DFT results

the gas-phase ion-pair formation e⁻ + HfCl3(OSiH3) → HfCl2(OSiH3)⁺ + Cl⁻ + e⁻
functional: r2SCAN-D4//ωB97X-D3(BJ)
remark: not checked against measurements
thermodynamic energy threshold E_thr at 0 K: 9.01 eV

gas-phase reaction [AlMe2Cl]2 → 2 AlMe2Cl
functional: a collision-limit estimate on CCSD(T)//PBE0-D3(BJ)
remark: not checked against measurements
upper bound on log10(k∞/s⁻¹) at 200 °C: 5.3
upper bound on log10(k∞/s⁻¹) at 300 °C: 7.7
upper bound on log10(k∞/s⁻¹) at 400 °C: 9.3